r²SCAN with a full core hole run on a-InGaZnO₄, O atom (neighbours Zn at 1.88 Å (which has 4 O), Zn at 1.90 Å (4 O), In at 2.00 Å (5 O)), defect-free, quenched sample 7, 1 eV broadening, energy scale calibrated to ZnO's measured peak (remark: not checked against measurements; a learned potential made the glass) finished: peak absorption cross section at the oxygen K edge (1st peak out of 3) = 0.99 Mb, maximum cross-section σ_max of O K-edge absorption peak 2 of 3 = 0.57 Mb, σ_peak (O K-edge XAS, peak 3 of 3) = 0.45 Mb
LAK with a full core hole on r²SCAN geometries run on amorphous indium-gallium oxide (1:1 In:Ga), O atom (neighbours Ga at 1.83 Å (which has 4 O), Ga at 1.86 Å (4 O), Ga at 1.96 Å (5 O)), defect-free, quenched sample 3, 1 eV broadening, energy scale calibrated to ZnO's measured peak (remark: not checked against measurements; a learned potential made the glass) finished: peak absorption cross section at the oxygen K edge (1st peak out of 2) = 1.31 Mb, maximum cross-section σ_max of O K-edge absorption peak 2 of 2 = 0.42 Mb
r²SCAN with a full core hole run on amorphous oxide with a metal composition of In:Ga:Zn = 1:2:1, O atom (neighbours Ga at 1.84 Å (which has 4 O), Ga at 1.89 Å (4 O), In at 2.17 Å (5 O); 2.66 Å from the defect) at an O vacancy (charge 0; the missing O was bonded to 3 Ga; nearest metals Ga at 1.6 Å, Ga at 1.6 Å, Ga at 2.4 Å, Ga at 3.2 Å and Zn at 3.4 Å), 1 eV broadening, energy scale calibrated to ZnO's measured peak (remark: not checked against measurements; a learned potential made the glass) finished: peak absorption cross section at the oxygen K edge (1st peak out of 5) = 1.03 Mb, maximum cross-section σ_max of O K-edge absorption peak 2 of 5 = 0.80 Mb, σ_peak (O K-edge XAS, peak 3 of 5) = 0.90 Mb, O K-edge XAS peak cross-section (peak 4 of 5) = 0.74 Mb, O K-edge XAS peak cross-section (peak 5 of 5) = 0.39 Mb
r²SCAN with half a core hole run on amorphous In-Ga-Zn oxide (In:Ga:Zn = 1:1:4), O atom (neighbours Zn at 1.97 Å (which has 4 O), Zn at 1.99 Å (4 O), Zn at 2.01 Å (4 O), Zn at 2.03 Å (4 O)), defect-free, quenched sample 3, 1 eV broadening, energy scale calibrated to ZnO's measured peak (remark: not checked against measurements; a learned potential made the glass) finished: peak absorption cross section at the oxygen K edge (1st peak out of 2) = 1.74 Mb, maximum cross-section σ_max of O K-edge absorption peak 2 of 2 = 0.52 Mb
r²SCAN with a full core hole run on amorphous oxide with a metal composition of In:Ga:Zn = 4:1:1, O atom (neighbours In at 2.06 Å (which has 6 O), In at 2.07 Å (5 O), In at 2.18 Å (6 O)), defect-free, quenched sample 1, 1 eV broadening, energy scale calibrated to ZnO's measured peak (remark: not checked against measurements; a learned potential made the glass) finished: peak absorption cross section at the oxygen K edge (1st peak out of 3) = 1.00 Mb, maximum cross-section σ_max of O K-edge absorption peak 2 of 3 = 0.71 Mb, σ_peak (O K-edge XAS, peak 3 of 3) = 0.53 Mb
r²SCAN with half a core hole run on amorphous In-Ga-Zn oxide (In:Ga:Zn = 1:1:2), O atom (neighbours Ga at 1.82 Å (which has 4 O), Zn at 1.89 Å (4 O), Zn at 2.03 Å (4 O)), defect-free, quenched sample 3, 1 eV broadening, energy scale calibrated to ZnO's measured peak (remark: not checked against measurements; a learned potential made the glass) finished: O K-edge peak absorption cross section (single peak) = 1.46 Mb
LAK with a full core hole on r²SCAN geometries run on amorphous In-Ga-Zn oxide (In:Ga:Zn = 3:1:2), O atom (neighbours Ga at 1.88 Å (which has 4 O), Zn at 1.94 Å (4 O), Ga at 2.07 Å (5 O)), defect-free, quenched sample 4, 1 eV broadening, energy scale calibrated to ZnO's measured peak (remark: not checked against measurements; a learned potential made the glass) finished: peak absorption cross section at the oxygen K edge (1st peak out of 4) = 1.17 Mb, maximum cross-section σ_max of O K-edge absorption peak 2 of 4 = 0.72 Mb, σ_peak (O K-edge XAS, peak 3 of 4) = 0.41 Mb, O K-edge XAS peak cross-section (peak 4 of 4) = 0.45 Mb
r²SCAN with a full core hole run on amorphous oxide with a metal composition of In:Ga:Zn = 10:1:1, O atom (neighbours Ga at 1.92 Å (which has 5 O), In at 2.12 Å (5 O), In at 2.22 Å (5 O), In at 2.43 Å (6 O)), defect-free, quenched sample 2, 1 eV broadening, energy scale calibrated to ZnO's measured peak (remark: not checked against measurements; a learned potential made the glass) finished: peak absorption cross section at the oxygen K edge (1st peak out of 2) = 0.96 Mb, maximum cross-section σ_max of O K-edge absorption peak 2 of 2 = 0.79 Mb
r²SCAN with half a core hole run on amorphous oxide with a metal composition of In:Ga:Zn = 5:1:6, O atom (neighbours Ga at 1.82 Å (which has 4 O), Zn at 1.90 Å (4 O), Zn at 1.95 Å (5 O)), defect-free, quenched sample 2, 1 eV broadening, energy scale calibrated to ZnO's measured peak (remark: not checked against measurements; a learned potential made the glass) finished: peak absorption cross section at the oxygen K edge (1st peak out of 2) = 0.94 Mb, maximum cross-section σ_max of O K-edge absorption peak 2 of 2 = 0.99 Mb
LAK with a full core hole on r²SCAN geometries run on amorphous indium-gallium oxide (3:1 In:Ga), O atom (neighbours Ga at 1.78 Å (which has 4 O), In at 2.06 Å (6 O), In at 2.08 Å (5 O)), defect-free, quenched sample 4, 1 eV broadening, energy scale calibrated to ZnO's measured peak (remark: not checked against measurements; a learned potential made the glass) finished: peak absorption cross section at the oxygen K edge (1st peak out of 3) = 0.99 Mb, maximum cross-section σ_max of O K-edge absorption peak 2 of 3 = 0.65 Mb, σ_peak (O K-edge XAS, peak 3 of 3) = 0.46 Mb
LAK with a full core hole on r²SCAN geometries run on amorphous oxide with a metal composition of In:Ga:Zn = 3:1:1, O atom (neighbours Ga at 1.87 Å (which has 4 O), Zn at 1.99 Å (4 O), In at 2.14 Å (6 O), In at 2.54 Å (6 O)), defect-free, quenched sample 3, 1 eV broadening, energy scale calibrated to ZnO's measured peak (remark: not checked against measurements; a learned potential made the glass) finished: peak absorption cross section at the oxygen K edge (1st peak out of 4) = 1.08 Mb, maximum cross-section σ_max of O K-edge absorption peak 2 of 4 = 0.80 Mb, σ_peak (O K-edge XAS, peak 3 of 4) = 0.78 Mb, O K-edge XAS peak cross-section (peak 4 of 4) = 0.52 Mb
r²SCAN with half a core hole run on amorphous oxide with a metal composition of In:Ga:Zn = 1:3:2, O atom (neighbours Ga at 1.83 Å (which has 4 O), Ga at 1.87 Å (4 O), In at 2.30 Å (6 O)), defect-free, quenched sample 3, 1 eV broadening, energy scale calibrated to ZnO's measured peak (remark: not checked against measurements; a learned potential made the glass) finished: peak absorption cross section at the oxygen K edge (1st peak out of 3) = 1.04 Mb, maximum cross-section σ_max of O K-edge absorption peak 2 of 3 = 1.22 Mb, σ_peak (O K-edge XAS, peak 3 of 3) = 0.90 Mb
LAK with a full core hole on r²SCAN geometries run on amorphous oxide with a metal composition of In:Ga:Zn = 1:3:6, O atom (neighbours Zn at 1.82 Å (which has 4 O), Zn at 1.89 Å (4 O), Zn at 1.91 Å (4 O); 2.63 Å from the defect) at an O vacancy (charge +2; the missing O was bonded to 1 Ga and 2 Zn; nearest metals Zn at 1.9 Å, Ga at 2.4 Å, Zn at 2.5 Å, Ga at 2.8 Å and Zn at 3.6 Å), 1 eV broadening, energy scale calibrated to ZnO's measured peak (remark: not checked against measurements; a learned potential made the glass) finished: peak absorption cross section at the oxygen K edge (1st peak out of 5) = 0.72 Mb, maximum cross-section σ_max of O K-edge absorption peak 2 of 5 = 0.76 Mb, σ_peak (O K-edge XAS, peak 3 of 5) = 0.62 Mb, O K-edge XAS peak cross-section (peak 4 of 5) = 0.50 Mb, O K-edge XAS peak cross-section (peak 5 of 5) = 0.70 Mb
r²SCAN with a full core hole run on amorphous oxide with a metal composition of In:Ga:Zn = 4:2:3, mean spectrum of 8 random O atoms, defect-free, quenched sample 4, 1 eV broadening, energy scale calibrated to ZnO's measured peak (remark: not checked against measurements; a learned potential made the glass) finished: O K-edge peak absorption cross section (single peak) = 0.84 Mb
LAK with a full core hole on r²SCAN geometries run on a-Ga₂O₃, O atom (neighbours Ga at 1.86 Å (which has 4 O), Ga at 1.88 Å (4 O), Ga at 1.94 Å (6 O)), defect-free, quenched sample 2, 1 eV broadening, energy scale calibrated to ZnO's measured peak (remark: not checked against measurements; a learned potential made the glass) finished: peak absorption cross section at the oxygen K edge (1st peak out of 4) = 1.19 Mb, maximum cross-section σ_max of O K-edge absorption peak 2 of 4 = 1.03 Mb, σ_peak (O K-edge XAS, peak 3 of 4) = 0.35 Mb, O K-edge XAS peak cross-section (peak 4 of 4) = 0.36 Mb
r²SCAN with half a core hole run on amorphous oxide with a metal composition of In:Ga:Zn = 2:1:2, O atom (neighbours Ga at 1.91 Å (which has 5 O), Zn at 1.99 Å (4 O), In at 2.17 Å (5 O), In at 2.30 Å (6 O)), defect-free, quenched sample 3, 1 eV broadening, energy scale calibrated to ZnO's measured peak (remark: not checked against measurements; a learned potential made the glass) finished: peak absorption cross section at the oxygen K edge (1st peak out of 2) = 1.19 Mb, maximum cross-section σ_max of O K-edge absorption peak 2 of 2 = 1.18 Mb
r²SCAN with a full core hole run on amorphous oxide with a metal composition of In:Ga:Zn = 5:1:3, O atom (neighbours In at 2.07 Å (which has 5 O), In at 2.09 Å (6 O), In at 2.20 Å (6 O); 3.6 Å from the defect) at an O vacancy (charge 0; the missing O was bonded to 2 In, 1 Ga and 1 Zn; nearest metals In at 1.6 Å, In at 2.0 Å, Zn at 2.5 Å, Ga at 2.8 Å and Zn at 3.6 Å), 1 eV broadening, energy scale calibrated to ZnO's measured peak (remark: not checked against measurements; a learned potential made the glass) finished: peak absorption cross section at the oxygen K edge (1st peak out of 3) = 0.97 Mb, maximum cross-section σ_max of O K-edge absorption peak 2 of 3 = 0.77 Mb, σ_peak (O K-edge XAS, peak 3 of 3) = 0.31 Mb
r²SCAN with half a core hole run on amorphous indium-zinc oxide (1:1 In:Zn), mean spectrum of 8 random O atoms, defect-free, quenched sample 1, 1 eV broadening, energy scale calibrated to ZnO's measured peak (remark: not checked against measurements; a learned potential made the glass) finished: peak absorption cross section at the oxygen K edge (1st peak out of 2) = 0.85 Mb, maximum cross-section σ_max of O K-edge absorption peak 2 of 2 = 0.89 Mb
r²SCAN with half a core hole run on a-In₂O₃, O atom (neighbours In at 2.03 Å (which has 6 O), In at 2.06 Å (5 O), In at 2.11 Å (6 O)), defect-free, quenched sample 3, 1 eV broadening, energy scale calibrated to ZnO's measured peak (remark: not checked against measurements; a learned potential made the glass) finished: peak absorption cross section at the oxygen K edge (1st peak out of 4) = 0.87 Mb, maximum cross-section σ_max of O K-edge absorption peak 2 of 4 = 0.83 Mb, σ_peak (O K-edge XAS, peak 3 of 4) = 0.91 Mb, O K-edge XAS peak cross-section (peak 4 of 4) = 0.77 Mb
r²SCAN with a full core hole run on amorphous indium-zinc oxide (1:3 In:Zn), O atom (of a hydroxyl; neighbours Zn at 2.05 Å (which has 4 O), Zn at 2.06 Å (4 O), Zn at 2.08 Å (5 O); H at 0.985 Å; 0.98 Å from the defect) at interstitial H (charge +1; as a hydroxyl; nearest metals Zn at 2.5 Å, Zn at 2.5 Å, Zn at 2.6 Å, Zn at 2.6 Å and Zn at 2.6 Å), 1 eV broadening, energy scale calibrated to ZnO's measured peak (remark: not checked against measurements; a learned potential made the glass; includes a lasting rearrangement of the glass) finished: peak absorption cross section at the oxygen K edge (1st peak out of 2) = 1.49 Mb, maximum cross-section σ_max of O K-edge absorption peak 2 of 2 = 0.51 Mb